Simulation summary

Si$_{2}$N$_{2}$O in Cmc2$_{1}$, defect pair of phosphorus on the silicon site and phosphorus on the silicon site, charge +1, spin 1/2, about C1 symmetry, nucleus: P with 1 O at 1.50 Å and 3 N at 1.66 Å, part of the defect, 3.44 Å from the atom with the most spin; DD-PBE0 on HSE06 geometries (remark: this charge is never the stable one); ∫(ρ↑ − ρ↓) dV over the atom's Voronoi cell 0.012 electrons
monoclinic ZrO$_{2}$, manganese on the zirconium site, charge -1, spin 2, about C1 symmetry, nucleus: Zr with 7 O at 2.06 to 2.31 Å, 3.3 Å from the atom with the most spin; PBEsol on HSE06 geometries; ∫(ρ↑ − ρ↓) dV over the atom's Voronoi cell 0.010 electrons
sapphire (Al$_{2}$O$_{3}$), defect pair of lanthanum on the aluminum site and the oxygen vacancy, charge -1, spin 1/2, about C1 symmetry, nucleus: La with 9 O at 2.21 to 3.03 Å, part of the defect and with the most spin; HSE06 hybrid DFT; ∫(ρ↑ − ρ↓) dV over the atom's Voronoi cell 0.337 electrons; integrated s spin density inside the atomic PAW sphere 0.003 electrons; PAW-sphere p spin population of the atom 0.017 electrons; atomic d spin population ρ$_{d}$ (PAW sphere) 0.199 electrons; atomic f spin population ρ$_{f}$ (PAW sphere) 0.064 electrons
Ge, hydrogen interstitial, at the measured lattice, charge 0, spin 1/2, about D3d symmetry, nucleus: Ge with 4 Ge at 2.43 to 2.45 Å, 5.92 Å from the atom with the most spin, mean of 6 alike; DD-PBE0 on HSE06 geometries (remark: this charge is never the stable one; probably depends on the cell's size); ∫(ρ↑ − ρ↓) dV over the atom's Voronoi cell 0.009 electrons